{"formula": "tetragonal LaNiGaN", "sg": "P4/nmm, no. 129", "xc": "r²SCAN", "imaginary part of the interband dielectric function at 0.5 eV": 14, "imaginary part of the interband dielectric function at 0.75 eV": 17, "imaginary part of the interband dielectric function at 1 eV": 14, "imaginary part of the interband dielectric function at 1.25 eV": 7.8, "imaginary part of the interband dielectric function at 1.5 eV": 6.5, "imaginary part of the interband dielectric function at 2 eV": 7.9}
{"formula": "cubic MgPdCu₄", "sg": "F-43m, no. 216", "xc": "r²SCAN", "imaginary part of the interband dielectric function at 3 eV": 9.7, "imaginary part of the interband dielectric function at 5 eV": 4.0}